## Hf7TiC8 in C2/m, Sc substituting for Hf (site 4 of 4), 7.14% Sc
DFT-r2SCAN results
lattice constant a: 11.29 Å
lattice constant b: 6.518 Å
lattice constant c: 5.639 Å
mean distance from the doped site to its 6 nearest neighbours: 2.324 Å
change in volume per atom: -0.002 %

## Mn3Al5 in P4/mmm
DFT-PBEsol results
lattice constant a: 2.992 Å
lattice constant c: 11.47 Å
density: 4.848 g/cm³
mean distance to the nearest neighbour: 2.496 Å
mean distance from Mn to its 8 nearest neighbours: 2.509 Å

## SrLa2ZrO6 in R3, Ta_Zr, 1 in 4
DFT-HSE06 results
lattice constant a: 6.011 Å
lattice constant c: 15.19 Å
mean distance from the doped site to its 6 nearest neighbours: 2.066 Å
change in volume per atom: -0.821 %

## VPd9Al2 in P4/mmm, Co_Pd (site 1 of 4), 1 in 36
DFT-r2SCAN results
lattice constant a: 3.868 Å
lattice constant c: 11.55 Å
mean distance from the doped site to its 12 nearest neighbours: 2.682 Å
change in volume per atom: -0.172 %